Simulation summary

an 8-layer stack of BN in Ab Bc Ca Ab Bc Ca Ab Bc stacking, sites lettered from the bottom, anions in capitals
functional: rev-vdW-DF2 with spin-orbit coupling
remark: not checked against measurements
projected weight of the lowest-energy conduction band state on layer 3 from the bottom: 0.00 %
projected weight of the lowest-energy conduction band state on layer 4 from the bottom: 2 %
projected weight of the lowest-energy conduction band state on layer 5 from the bottom: 7 %
projected weight of the lowest-energy conduction band state on layer 6 from the bottom: 21 %
projected weight of the lowest-energy conduction band state on layer 7 from the bottom: 38 %
projected weight of the lowest-energy conduction band state on layer 8 from the bottom: 32 %